DFT results

## MnNi2S6 (C2/m), sheet, 1 layer
r2SCAN+rVV10 results
cleavage energy: 0.3 J m⁻²

## Ag2HgGeS3Te (Cm), (010) surface, 4.0 Å film
HSE results
⟨dNN⟩: 2.302 angstrom
film thickness measured between the outermost atomic centers: 3.893 angstrom
closest atom–atom distance: 2.121 angstrom